Formula  Case  Theory  Remark  Adsorption energy before reaction (negative if bound) [eV]  Reaction energy (from the separated reactants to the separated products) [eV]  Reaction energy (from the separated reactants to the adsorbed products, before desorption) [eV]  Desorption energy of the gaseous product [eV]
2×1-reconstructed Si(100) with each dimer atom terminated by one H  reaction Si-H* + AlCl3 → Si-AlCl2* + HCl (ligand exchange on a hydrogen-ended surface), cell cross-section 1.18 nm² parallel to the surface  HSE06-D3(BJ)//r2SCAN+rVV10  not checked against measurements  -0.89  0.71  0.13  0.59